Computed values

formula & symmetry & case & method & remark & result \\
\hline
WN & Pm$\bar{3}$m & Ti interstitial migration & RPBE on r²SCAN geometries & not checked against measurements; a lower path may be missing & 3D migration barrier 6.05 eV; E$_{sol}$ of Ti at the highest saddle point (μ_Ti = E$_{bulk}$) 3.83 eV \\
ordered Hf$_{0.5}$Zr$_{0.5}$O$_{2}$ & Pc & Ta interstitial migration, an ordered alloy, path: the lowest for long-range travel along one line, charge +2 & DFT (PBEsol) & not checked against measurements & activation energy for migration 2.61 eV \\
Rh$_{2}$Si & Pnma & Si on Rh's site paired with one Rh vacancy & DFT (r2SCAN) & this method missed its lab check on diffusion in compounds & migration energy along the c axis 1.26 eV; activation energy for diffusion along c (formation + migration), stoichiometric crystal at 300 °C 5.08 eV; activation energy for c-axis migration, measured from the lowest-lying metastable configuration on the path 1.18 eV \\
aluminum adatom on the lutetium-terminated (100) face of C15-type Al$_{2}$Lu & - & ideal cut, lowest-energy termination & DFT (r2SCAN) & this method missed its lab check on pure metals' adatoms; uses lower magnetic states in which it wasn't relaxed; this ideal face wouldn't be stable in equilibrium & migration energy along the slower of two perpendicular surface directions 1.07 eV; E$_{m}$ (faster of two perpendicular surface axes) 0.93 eV \\
Re & P63/mmc & Si migration by the vacancy mechanism, on Re's site, paired with a vacancy of Re & PBEsol on r²SCAN geometries & not checked against measurements & 3D migration barrier 1.58 eV; highest saddle-point energy for solute jumps, relative to the most stable solute–vacancy pair 0.96 eV; E$_{b}$(solute–vacancy), with E$_{b}$ > 0 for attraction 0.33 eV \\
hafnon (HfSiO$_{4}$) & - & F interstitial migration, path: the lowest for long-range travel along one line, charge +1 & DFT (r2SCAN) & not checked against measurements & activation energy for migration 1.70 eV \\
RuAl & Pm-3m & W migration by the vacancy mechanism, on Al's site, paired with a vacancy of Al & PBEsol on r²SCAN geometries & not checked against measurements; activation energies built on it missed their lab check & 3D migration barrier 4.46 eV; highest saddle-point energy for solute jumps, relative to the most stable solute–vacancy pair 4.46 eV \\
TaC & Fm-3m & Ta migration by the vacancy mechanism, self-diffusion & PBEsol on r²SCAN geometries & not checked against measurements; activation energies built on it missed their lab check & 3D migration barrier 5.70 eV \\